Calculated properties

| Crystal | Space group | Theory | Electronic DOS in a window of about ±0.2 eV centered on the Fermi energy [states/eV per atom] | Average v_F [10⁵ m/s] | Polycrystalline shear modulus in the Voigt-Reuss-Hill approximation [GPa] | Isotropic Young's modulus in the Voigt–Reuss–Hill (VRH) scheme [GPa] | c11 [GPa] | c12 [GPa] |
|---|---|---|---|---|---|---|---|---|
| TiTaW2 | #123 | DFT (PBEsol) | 1.192 | 4.914 | 66.40 | 181.9 | 324.6 | 181.3 |
| NbMoCN | P3m1 | DFT (PBEsol) | 0.186 | 3.703 | 229.8 | 565.1 | 608.5 | 231.9 |